Simulation summary

HSE06 on r²SCAN geometries gives 4H-SiC (P63mc) doped with tellurium to 1.3×10²¹ cm⁻³ (2.78% of the silicon sites) (r2SCAN cell dimensions of the dopant-free crystal, periodic neutral dopants, k site 4-fold coordinated by C, local point group m, spin-orbit effects excluded) (remark: not checked against measurements; another form is close in energy, and other methods may prefer it) a computed mean energy of the impurity band in the gap (above the valence band edge) of 2.08 eV, a computed bottom of the impurity band in the gap (above the valence band edge) of 1.92 eV, a computed top of the impurity band in the gap (above the valence band edge) of 2.21 eV, a filling of the impurity band in the gap of 100 %, a share on Te of the impurity band in the gap of 33 % and a share on Te's neighbors of the impurity band in the gap of 33 %.